Computed values

r²SCAN molecular dynamics gives the recoil ejection of MoF from the surface of initially clean Mo(110) surface with F at a coverage of 3.6 × 10¹⁴ cm⁻² (collective kick of the MoF unit (shared ligands in) along the surface normal, outward, 10 Mo–Mo and 2 F–Mo bonds to the surface, Mo at −1.43 Å relative to the highest atom, 0.84 nm² cell, 0 K, one 9.093 eV trajectory) a local moment μ(MoF) (within atomic spheres, t = 14.61 fs) of 0.00 μ_B, a local moment μ(MoF) (within atomic spheres, t = 29.61 fs) of 1.71 μ_B, a local moment μ(MoF) (within atomic spheres, t = 46.19 fs) of 2.79 μ_B, a local moment μ(MoF) (within atomic spheres, t = 64.3 fs) of 3.38 μ_B, a local moment μ(MoF) (within atomic spheres, t = 85.42 fs) of 3.73 μ_B and a local moment μ(MoF) (within atomic spheres, t = 114.84 fs) of 3.65 μ_B.